First-principles data

adsorbate-free Si(001)-(2x1), gain peak (mostly the Si-H stretch of SiH bonded to C and two Si) in the infrared difference spectrum (after less before, reacting groups only, field normal to the surface, 20 cm-1 line width) of the step SiH2Cl2(g) → SiHCl2* + H* (at the two atoms of one dimer (bare Si and bare C)), 2.4 nm² cell | r²SCAN+rVV10 (remark: the product may have lower forms) | harmonic frequency 2168 cm⁻¹
amorphous SiO2 surface with 4.1 OH groups per nm², band of the antisymmetric Mo-Cl stretch of Cl bonded to Mo (mixed with the skeletal bend at Mo bonded to four Cl and two O; skeletal bend at Si bonded to four O; 2 modes per cell) at the reacting site before the step O-H* + O-MoCl4* → (O)2MoCl3* + HCl (earlier: MoCl5 binds at O-H and loses Cl as HCl), 1.5 nm² cell | r²SCAN+rVV10 (remark: such values missed their lab check in r2SCAN+rVV10; one small patch, and a learned potential made the glass; less sure, as it couples to atoms that were held) | intensity-weighted ⟨ν̃_harm⟩ 338 cm⁻¹ | harmonic frequency of the deuterated isotopologue (D replacing H) 337 cm⁻¹
NH2/NH-terminated β-Si3N4(0001) (6.0 NH2 nm⁻², 6.0 NH nm⁻²), gain peak (mostly the symmetric N-H stretch of hydrogen-bonded NH2 bonded to Si) in the infrared difference spectrum (after less before, reacting groups only, field normal to the surface, 20 cm-1 line width) of the step N-MoF5* + N2H4 → N-MoF4(NHNH2)* + HF (earlier: MoF6 binds at N-H and loses F as HF; one surface proton had also moved), 1.5 nm² cell | r²SCAN+rVV10 (remark: such values missed their lab check in r2SCAN+rVV10; the product may have lower forms) | harmonic frequency 3456 cm⁻¹
hydroxyl-covered (0001) face of alpha-Al2O3 with 15.3 bridged OH groups/nm², band of the bend of OH bonded to two Al (the 3rd highest in wavenumber of 3 such; one mode per cell) at the reacting site after the step O-H* + Hf(OMe)4 → O-Hf(OMe)3* + MeOH, 1.4 nm² cell | r²SCAN+rVV10 (remark: such values missed their lab check in r2SCAN+rVV10; the product may have lower forms) | harmonic frequency 1014 cm⁻¹ | harmonic frequency of the deuterated isotopologue (D replacing H) 734 cm⁻¹
HfO2(-111) (monoclinic, hydroxylated, terminal OH 2.3/nm², bridging OH 2.3/nm²), band of the twist of CH2 bonded to C and S (mixed with the rock of CH3 bonded to C; wag of CH2 bonded to C and S; one mode per cell) at the reacting site after the step OH* + EtSH → SEt* + H2O, 1.3 nm² cell | DFT (PBEsol) (remark: such values missed their lab check in r2SCAN+rVV10; the product may have lower forms) | harmonic frequency 1200 cm⁻¹